one adsorbed Sn atom on an Ir(111) substrate by r²SCAN+rVV10 → shortest distance to an Ir atom at the most stable adsorption site 2.69 Å, adsorption height at the most stable site, measured from the clean surface's topmost atom 2.22 Å, Bader charge at the lowest-energy site 0.68 e, magnitude of the adatom's Hirshfeld magnetic moment (spin only) at the lowest-energy site 0.00 Bohr magnetons, E_hcp − E_fcc 0.004 eV